Calculated properties

We ran r2SCAN+D3(BJ) on a 2D sheet of Ga₃InTe₂Se₂ (#8) (2L) (remark: doubtful) and found that its conduction band minimum below the vacuum level is 4.61 eV.

When a 2D sheet of LiO₂Cl (#138) (2L) is calculated with DFT-LDA, the conduction band minimum below the vacuum level is 2.34 eV.